1. Ni-Au-Cu compound NiAu6Cu5 (#71), (001)-oriented surface, film thickness 11.9 Å: HSE06 workfunction 4.79 eV